With r2SCAN+D3(BJ)-ATM, we obtain for MoO$_4$W in P$\bar{6}$m2 a hole mass (harmonic mean over directions) of 0.529 m_e. Calculations on ZrGeSiO6 in P2 with PBEsol (remark: doubtful) yield a hole mass (harmonic mean over directions) of 2.515 m_e. Calculations on silica (SiO$_2$) in C2/c (ε = +3% along [001], all other strain components zero) with PBE (remark: doubtful) yield a hole mass (harmonic mean over directions) of 1.998 m_e. With PW91, we obtain for GaLi$_3$SrTe$_4$ in P$\bar{4}$3m a hole mass (harmonic mean over directions) of 0.889 m_e. Calculations on zinc-blende GeSi in F$\bar{4}$3m (+0.75% (001) biaxial strain) with PBE yield a hole mass (harmonic mean over directions) of 0.123 m_e, an energy relative to the unstrained cell of 1.128 meV/atom and a mean in-plane stress, positive in tension of 1.055 GPa. With WC, we obtain for cubic perovskite lead metastannate (remark: doubtful) a hole mass (harmonic mean over directions) of 1.408 m_e. Calculations on HfS$_4$Zr in P2/m (+2% (100) biaxial strain) with r2SCAN+rVV10 yield a hole mass (harmonic mean over directions) of 0.685 m_e. With r2SCAN+rVV10, we obtain for Y3BiO4Se2 in Amm2 (+0.5% biaxial strain in the (010) plane) (remark: doubtful: the k-points may have missed a band edge, or a crossing of bands) a hole mass (harmonic mean over directions) of 0.738 m_e.